When monoclinic CdAl₇Ir₂Ba₂ (space group #10) is calculated with PBEsol (remark: without LO-TO splitting), the highest Γ-point phonon frequency is 467 1/cm.
We ran HSE06 on rhombohedral Sn₃MgC₄N₈ (space group #166) (remark: without LO-TO splitting) and found that its highest Γ-point phonon frequency is 1965 1/cm.
When orthorhombic BiIn₃Ag₂ (space group #42) is calculated with r2SCAN (remark: without LO-TO splitting), the highest Γ-point phonon frequency is 149 1/cm.
When CaPtPdGe2 (space group I-4m2) is calculated with PET-OMat-S (machine-learned potential) (remark: without LO-TO splitting), the highest Γ-point phonon frequency is 225 1/cm.
We ran PET-OMAD-S (machine-learned potential) on triclinic SnTl₂Se₃ (space group #2) (remark: without LO-TO splitting) and found that its highest Γ-point phonon frequency is 241 1/cm.
When C2H3P (space group Cmc21) is calculated with vdW-DF-C09 (remark: without LO-TO splitting), the highest Γ-point phonon frequency is 2901 1/cm.
When trigonal Hf₂CaBa₃O₈ (space group #164) is calculated with PBEsol (remark: doubtful: two programs disagree under PBEsol; without LO-TO splitting), the highest Γ-point phonon frequency is 802 1/cm.
When AgGaTeS (space group I212121) is calculated with PBEsol (remark: without LO-TO splitting), the highest Γ-point phonon frequency is 312 1/cm.
When trigonal Sn₂Pb₇ (space group #162) is calculated with MACE-MPA-0 (machine-learned potential) (remark: without LO-TO splitting), the highest Γ-point phonon frequency is 75 1/cm.
We ran PET-OMAD-S (machine-learned potential) on tetragonal CdPb₄Te₅ (space group #139) (remark: without LO-TO splitting) and found that its highest Γ-point phonon frequency is 119 1/cm.
We ran PET-OMat-S (machine-learned potential) on monoclinic Pt₅Fe (space group #12) (remark: without LO-TO splitting) and found that its highest Γ-point phonon frequency is 204 1/cm.
When orthorhombic CoIr₂Ta (space group #40) is calculated with SevenNet-0 (machine-learned potential) (remark: without LO-TO splitting), the highest Γ-point phonon frequency is 192 1/cm.